Q: What does DFT-r2SCAN give for ordered In1.5Ga0.5O3 [Ia-3, no. 206]?
A: The formation energy is -1.87 eV/atom.

Task: estimate the r2SCAN+U+rVV10 result for Cl5 K1 Mo1 [C2/c, no. 15].
Answer: formation energy -1.37 eV/atom

Q: What does r2SCAN+rVV10 give for a random mixed crystal of (Bi0.75Ir0.25)2Te3 [R-3m, no. 166]?
A: The formation energy is -0.19 eV/atom.

Q: What does DFT-r2SCAN give for a random mixed crystal of Lu2Ti0.7Sn1.3O7 [Fd-3m, no. 227]?
A: The formation energy is -3.07 eV/atom.

Task: estimate the r2SCAN+rVV10 result for Bi1 Ga1 [P4/nmm, no. 129].
Answer: formation energy 0.13 eV/atom

Q: What does DFT-r2SCAN give for O6 Sc3 Y1 [Ia-3, no. 206]?
A: The formation energy is -3.83 eV/atom.

Task: estimate the DFT-r2SCAN result for a random mixed crystal of Lu0.875Sc0.125VO4 [I4_1/amd, no. 141].
Answer: formation energy -3.23 eV/atom

Q: What does r2SCAN+rVV10 give for a random mixed crystal of ZnCdTe (Zn content 75%) [P6_3mc, no. 186]?
A: The formation energy is -0.52 eV/atom.